We ran SevenNet-0 (machine-learned potential) on PbZr3 (Cmcm, orthorhombic) (remark: doubtful) and found that its bulk modulus B is 102 GPa.